DFT results

Calculations on decomposition of adsorbed Mo(CO)₆ to adsorbed Mo(CO)₅ and adsorbed CO on Mo(110) with 11.4 preadsorbed O atoms per nm² (1.75 nm² cell) with r²SCAN+rVV10//rev-vdW-DF2 (remark: the same calculation in rev-vdW-DF2 missed its lab check on clean surfaces' barriers; the layer rearranges into a higher form than its reference, and a lower one may exist; the layer has a lower arrangement that the search missed) yield an activation energy from the adsorbed reactant of 0.59 eV.
With optB88-vdW//rev-vdW-DF2, we obtain for CH₃OH* → CH₃* + OH* on Ru(101̄1) (remark: the same calculation in rev-vdW-DF2 missed its lab check) an activation energy from the adsorbed reactant of 1.38 eV and an E_a,app (from the gas-phase reactant) of 0.52 eV.